First-principles data

Within GGA-PBEsol, BaRhAs2 (space group No. 166) is found to have a basal-plane ρλ of 14.58 10⁻¹⁶ Ω m² and a ρ_0 × λ (∥ c) of 30.92 10⁻¹⁶ Ω m².

MgTaAu2 (space group No. 123) was studied in r2SCAN meta-GGA, where its basal-plane ρλ equals 6.878 10⁻¹⁶ Ω m² and its ρ_0 × λ (∥ c) equals 12.42 10⁻¹⁶ Ω m².

Sc3Zn2In (space group No. 123) was studied in GGA-PBEsol, where its basal-plane ρλ equals 14.18 10⁻¹⁶ Ω m², its ρ_0 × λ (∥ c) equals 24.45 10⁻¹⁶ Ω m², its VRH Poisson's ratio equals 0.267, its longitudinal wave velocity of the polycrystalline aggregate equals 5.048 km/s, its transverse acoustic velocity v_T in polycrystalline form equals 2.847 km/s and its elastic-constant Debye temperature T_D equals 352.3 K.

Within r2SCAN meta-GGA, tetragonal Pt2Si (+2% uniaxial strain along [001]) is found to have a basal-plane ρλ of 16.78 10⁻¹⁶ Ω m², a ρ_0 × λ (∥ c) of 6.566 10⁻¹⁶ Ω m², a ΔE vs. the undeformed cell of 3.603 meV/atom and a uniaxial stress σ (positive in tension) of 3.765 GPa.

InGeTe2 (space group R-3m) (+1.5% biaxial strain in the (0001) plane) was studied in GGA-PBEsol, where its basal-plane ρλ equals 15.81 10⁻¹⁶ Ω m², its ρ_0 × λ (∥ c) equals 12.86 10⁻¹⁶ Ω m², its ΔE vs. the undeformed cell equals 2.132 meV/atom and its average in-plane stress (tensile positive) equals 0.850 GPa.

PtCdAg2 (space group P4mm) was studied in r2SCAN meta-GGA, where its basal-plane ρλ equals 10.64 10⁻¹⁶ Ω m² and its ρ_0 × λ (∥ c) equals 11.46 10⁻¹⁶ Ω m².

BaSrAuGe (space group No. 160) (on the lattice of BaSrCuGe) was studied in GGA-PBEsol, where its basal-plane ρλ equals 19.58 10⁻¹⁶ Ω m² and its ρ_0 × λ (∥ c) equals 47.39 10⁻¹⁶ Ω m².

Within GGA-PBEsol, BaPt3B2 (space group No. 191) is found to have a basal-plane ρλ of 22.26 10⁻¹⁶ Ω m², a ρ_0 × λ (∥ c) of 8.890 10⁻¹⁶ Ω m², a VRH Poisson's ratio of 0.332, a longitudinal wave velocity of the polycrystalline aggregate of 4.532 km/s, a transverse acoustic velocity v_T in polycrystalline form of 2.273 km/s and an elastic-constant Debye temperature T_D of 309.3 K.

NbAlN2 (space group P3m1) was studied in r2SCAN meta-GGA, where its basal-plane ρλ equals 17.90 10⁻¹⁶ Ω m² and its ρ_0 × λ (∥ c) equals 14.00 10⁻¹⁶ Ω m².

Within r2SCAN meta-GGA, PdIn2 (space group No. 123) is found to have a basal-plane ρλ of 11.28 10⁻¹⁶ Ω m² and a ρ_0 × λ (∥ c) of 10.00 10⁻¹⁶ Ω m².

Within GGA-PBEsol, HfAgZn4 (space group No. 123) is found to have a basal-plane ρλ of 9.312 10⁻¹⁶ Ω m², a ρ_0 × λ (∥ c) of 21.20 10⁻¹⁶ Ω m², a VRH Poisson's ratio of 0.297, a longitudinal wave velocity of the polycrystalline aggregate of 4.293 km/s, a transverse acoustic velocity v_T in polycrystalline form of 2.309 km/s and an elastic-constant Debye temperature T_D of 308.6 K.

RhAuSn2 (space group P-3m1) (on the lattice of NiAuSn2) was studied in GGA-PBEsol, where its basal-plane ρλ equals 7.859 10⁻¹⁶ Ω m² and its ρ_0 × λ (∥ c) equals 17.15 10⁻¹⁶ Ω m².

Within r2SCAN meta-GGA, RuPt2Li (space group No. 123) is found to have a basal-plane ρλ of 5.211 10⁻¹⁶ Ω m² and a ρ_0 × λ (∥ c) of 17.30 10⁻¹⁶ Ω m².

GaB (space group No. 160) was studied in r2SCAN meta-GGA, where its basal-plane ρλ equals 9.699 10⁻¹⁶ Ω m² and its ρ_0 × λ (∥ c) equals 6.900 10⁻¹⁶ Ω m².

LaSn2 (space group No. 164) (on the lattice of SrSn2) was studied in GGA-PBEsol, where its basal-plane ρλ equals 11.56 10⁻¹⁶ Ω m² and its ρ_0 × λ (∥ c) equals 13.27 10⁻¹⁶ Ω m².

Within GGA-PBEsol, SrRuRhP2 (space group No. 119) is found to have a basal-plane ρλ of 17.10 10⁻¹⁶ Ω m², a ρ_0 × λ (∥ c) of 22.09 10⁻¹⁶ Ω m², a VRH Poisson's ratio of 0.275, a longitudinal wave velocity of the polycrystalline aggregate of 5.010 km/s, a transverse acoustic velocity v_T in polycrystalline form of 2.790 km/s and an elastic-constant Debye temperature T_D of 353.3 K.

Within GGA-PBEsol, La2CuO2 (space group I4/mmm) is found to have a basal-plane ρλ of 16.64 10⁻¹⁶ Ω m², a ρ_0 × λ (∥ c) of 343.0 10⁻¹⁶ Ω m² and a VRH Poisson's ratio of 0.372.

Ba2Ir (space group P63mc) was studied in GGA-PBEsol, where its basal-plane ρλ equals 32.59 10⁻¹⁶ Ω m², its ρ_0 × λ (∥ c) equals 21.88 10⁻¹⁶ Ω m², its VRH Poisson's ratio equals 0.290, its longitudinal wave velocity of the polycrystalline aggregate equals 1.772 km/s, its transverse acoustic velocity v_T in polycrystalline form equals 0.964 km/s and its elastic-constant Debye temperature T_D equals 93.39 K.

Within r2SCAN meta-GGA, CdSc2O (space group No. 160) is found to have a basal-plane ρλ of 13.53 10⁻¹⁶ Ω m² and a ρ_0 × λ (∥ c) of 43.29 10⁻¹⁶ Ω m².

Au2SiSb (space group No. 160) was studied in r2SCAN meta-GGA, where its basal-plane ρλ equals 9.155 10⁻¹⁶ Ω m² and its ρ_0 × λ (∥ c) equals 9.552 10⁻¹⁶ Ω m².

MgCuGa (space group I4mm) (on the lattice of MgPdGa) was studied in r2SCAN meta-GGA, where its basal-plane ρλ equals 8.219 10⁻¹⁶ Ω m² and its ρ_0 × λ (∥ c) equals 11.68 10⁻¹⁶ Ω m².

Within GGA-PBEsol, HfCuAg (space group No. 107) (on the lattice of HfAuAg) is found to have a basal-plane ρλ of 17.61 10⁻¹⁶ Ω m² and a ρ_0 × λ (∥ c) of 46.96 10⁻¹⁶ Ω m².

Rh5Sn (space group No. 155) was studied in GGA-PBEsol, where its basal-plane ρλ equals 11.63 10⁻¹⁶ Ω m², its ρ_0 × λ (∥ c) equals 10.22 10⁻¹⁶ Ω m², its VRH Poisson's ratio equals 0.355, its longitudinal wave velocity of the polycrystalline aggregate equals 5.425 km/s, its transverse acoustic velocity v_T in polycrystalline form equals 2.569 km/s and its elastic-constant Debye temperature T_D equals 353.3 K.

Ni2GaAl (space group No. 123) was studied in r2SCAN meta-GGA, where its basal-plane ρλ equals 7.132 10⁻¹⁶ Ω m² and its ρ_0 × λ (∥ c) equals 7.674 10⁻¹⁶ Ω m².